At the PBE+D3(BJ) level, an atomically thin sheet of HgCdPCl (R3m) (thickness 1 layer) shows a formation energy from the elements of -0.19 eV per atom.
According to PBEsol, GeSiN2O(001) surface (P21) (4.8 Å thick layer) has an E_vac − E_VBM of 6.55 eV.